Calculated properties

formula & space group & system & method & remark & result \\
\hline
gas-phase formation of SiF3CH2CH3 and Zn(C2H5)F from SiF4 and Zn(C2H5)2 via ligand exchange & - & - & PW6B95-D3(BJ)//ωB97X-D3(BJ) & not checked against measurements & heat of reaction ΔH at 298 K 8.9 kJ mol⁻¹ \\
surface reaction SiI3OH_ads → SiI3_ads + OH_ads on tetragonal MoSi2(112), Si termination & - & - & rev-vdW-DF2 & this method missed its lab check; only an estimate, as no saddle converged; further bonds break past the saddle & intrinsic activation energy of the surface step, from the adsorbed reactant 0.10 eV; energy of the activated complex relative to the reactant in the gas phase -0.74 eV \\
gaseous MgMe(NH2) & - & name: amido(methyl)magnesium & binary-encounter-Bethe (BEB) theory on Hartree-Fock orbitals with an ωB97M-V threshold & not checked against measurements & electron-impact ionisation rate coefficient for Maxwellian electrons at kT = 2 eV 4.3e-16 m³/s; electron-impact ionisation rate coefficient for Maxwellian electrons at kT = 3 eV 2.9e-15 m³/s; electron-impact ionisation rate coefficient for Maxwellian electrons at kT = 5 eV 1.6e-14 m³/s; electron-impact ionisation rate coefficient for Maxwellian electrons at kT = 10 eV 7.2e-14 m³/s \\
a shorted capacitor of monoclinic (P21/c) ZrO2 (001) between Ru(0001) electrodes & - & 8 cation planes thick, clamped to the polar phase's lattice, twofold axis a along the polar phase's long axis, hcp Ru strained to fit the film, abrupt single-domain model & LDA on r2SCAN+rVV10 geometries & the same calculation in HSE06 missed its lab check; the electrode is strained by up to 5.5% & ΦBn averaged over both interfaces 0.88 eV; EF − E_VBM (mean of both interfaces) 2.73 eV \\
reaction PbF3(g) + e⁻ → PbF2(g) + F⁻(g) & - & - & r2SCAN-D4//ωB97X-D3(BJ) & not checked against measurements & thermochemical onset at 0 K -1.57 eV \\
hydroxylated (-111) surface of monoclinic HfO2 with 2.3 terminal and 2.3 bridging OH groups per nm² & - & surface Hf atom (bonded to 6 O, and to C of the adsorbate; 1.6 Å below the adsorbate-free surface's top heavy atom) beside intact adsorbed RuCp2, areal coverage of 0.76 per square nanometer & PBEsol ΔSCF on r2SCAN+rVV10 geometries & its lab check passed, but had no case like this; less sure, as electrons probably drifted into a level that the hole pulls down; less sure for a transition metal in a compound & Hf 4f7/2 CLS relative to the substrate component 0.20 eV \\
amorphous Ga-Zn oxide (Ga:Zn = 1:5) & - & Zn atom (bonded to 4 O; 3.76 Å from the defect) at an O vacancy (charge 0; the missing O was bonded to 4 Zn; nearest metals Zn at 1.4 Å, Zn at 1.9 Å, Zn at 1.9 Å, Ga at 3.3 Å and Zn at 3.5 Å) & HSE06 on r2SCAN geometries & such values missed their lab check; a learned potential made the glass & C_Q(⁶⁷Zn) -19.9 MHz \\
silicon-I & - & complex formed by a substitutional Zn dopant and a substitutional As dopant, charge +1, spin 1, about C3v symmetry, nucleus: Si with 4 Si at 2.35 to 2.36 Å, 7.7 Å from the atom with the most spin, mean of 6 alike & r2SCAN on HSE06 geometries & the ground state is unsure; probably depends on the cell's size; the isotropic part lacks core polarization & ²⁹Si a_iso -2.14 MHz; anisotropic ²⁹Si hyperfine constant b (A∥ = a + 2b) -1.11 MHz \\
α-cristobalite SiO2(101) with 4.9 single silanols per nm² & - & reaction O-Ru(C5H5)* + H2O → O-Ru(OH)* + CpH (co-reactant's ligand exchange; following O-H* + RuCp2 → O-Ru(C5H5)* + CpH; the grafted Ru is bonded to one O and one OH of the surface), 1.63 nm² cell & transition-state theory on r2SCAN+rVV10 & this method missed its lab check on barriers; a lower path may exist; a spin crossing wasn't calculated; the products lie above the transition state & log₁₀ of the first-order rate constant for reaction from the adsorbed state, in s⁻¹, at 400 °C 3.3 \\
amorphous Ga-Zn oxide (Ga:Zn = 2:1) & - & Ga atom (bonded to 4 O; 3.26 Å from the defect) at an O vacancy (charge +2; the missing O was bonded to 1 Ga and 2 Zn; nearest metals Ga at 1.9 Å, Zn at 2.9 Å, Ga at 2.9 Å, Zn at 3.0 Å and Zn at 3.1 Å) & r²SCAN & such values missed their lab check; a learned potential made the glass; the sign means little, as η is near 1 & C_Q(⁷¹Ga) -17.6 MHz; quadrupolar asymmetry 0.91 \\
elementary step SiI2CH3* + * → CH3* + SiI2* on Si-terminated NbSi2(10-12) & - & - & harmonic transition-state theory on r2SCAN+rVV10//rev-vdW-DF2 & the same calculation in rev-vdW-DF2 missed its lab check on barriers & log10 of the forward rate constant in s⁻¹ at 200 °C 0.4; log10 of the forward rate constant in s⁻¹ at 300 °C 2.5; log10 of the forward rate constant in s⁻¹ at 400 °C 4.0 \\
PdBi & P6_3/mmc, #194 & - & TASK & not checked against measurements & total Fermi surface area, summed over both spins 29.2 Å⁻²; ⟨vF⟩ 11.4 ×10⁵ m/s; density of states at the Fermi level 0.377 states/(eV atom) \\
gallium(III) arsenide & F-43m, #216 & ordered substitutional alloy with Mg occupying 1/8 of the Ga sites, Ga7MgAs8 (F-43m), uncharged cell, stretched in the [111] direction with all other strains free to relax & r²SCAN & - & strain energy at 1% tensile strain 0.7 meV per atom; strain energy at 2.5% tensile strain 4.4 meV per atom; strain energy at 5% tensile strain 17.3 meV per atom; strain energy at 7.5% tensile strain 38.5 meV per atom; strain energy at 10% tensile strain 67.5 meV per atom; strain energy at 12.5% tensile strain 102.8 meV per atom \\
SnO2 (P42/mnm) with Ta on 3.12% of the Sn sites (8.6×10²⁰ cm⁻³) & - & periodic array of neutral dopants, at the undoped r2SCAN lattice, no spin-orbit coupling & LAK on r2SCAN geometries & the same calculation in HSE06 missed its lab check & calculated bandgap shift of the undoped host with the same number of added electrons and a uniform compensating background -0.001 eV; absorption-edge upshift ΔE (undoped host + jellium, same electron concentration n) 1.239 eV; optical effective mass m*_opt of the dopant-free host with as many extra electrons and a uniform neutralizing background 0.381 m0; unscreened Drude plasma energy with the dopants replaced by jellium at the same free-electron density 1.77 eV \\
amorphous mixed oxide of indium, gallium and zinc in the atomic proportions 1:1:4 & - & O atom (bonded to 1 In, 1 Ga and 1 Zn; 1.72 Å from the defect) at interstitial H (charge -1; as a hydroxyl; nearest metals Zn at 2.4 Å, Zn at 2.6 Å, Zn at 2.6 Å, Ga at 2.7 Å and In at 2.7 Å) & HSE06 on r2SCAN geometries & such values missed their lab check; a learned potential made the glass; the structure isn't a minimum in HSE06; it may ionize in a larger cell; metals trap two of the electrons, and in HSE06 such forms are almost never as stable as charge +1 & NQCC C_Q for ¹⁷O 4.67 MHz \\
IGZO & P2/m, #10 & complex formed by a vacant Ga site and Si substituting for Ga, Ga and Zn ordered in rows, charge -1, spin 1/2, about C1 symmetry, nucleus: Si with 4 O at 1.60 to 1.68 Å, part of the defect, 5.35 Å from the atom with the most spin & HSE06 & this charge is never the stable one & Voronoi spin population of the atom 0.000 electrons \\